Calculated properties

Ti4Al2Bi (Fmmm)
functional: r2SCAN meta-GGA
maximum on-site magnetic moment: 0.76 μB
saturation magnetization: 0.33 T
unsigned degree of spin polarisation at EF: 2 %
magnetic energy difference ΔE = E_other − EFM (lowest-energy other order): 5 meV per magnetic atom

Zn3FeO4 (Pmn21)
functional: r2SCAN+U
maximum on-site magnetic moment: 3.32 μB
saturation magnetization: 0.00 T
magnetic energy difference ΔE = E_other − EFM (lowest-energy other order): -1 meV per magnetic atom

Mn2Mg5O8 (Immm, no. 71)
functional: HSE06 hybrid DFT
remark: the magnetic order is undecided
maximum on-site magnetic moment: 4.20 μB
saturation magnetization: 0.00 T
magnetic energy difference ΔE = E_other − EFM (lowest-energy other order): -11 meV per magnetic atom

Sn2RuSc3LaSr (P4/mmm, no. 123)
functional: r2SCAN meta-GGA
maximum on-site magnetic moment: 0.34 μB
saturation magnetization: 0.04 T
unsigned degree of spin polarisation at EF: 16 %
magnetic energy difference ΔE = E_other − EFM (lowest-energy other order): 6.2 meV per magnetic atom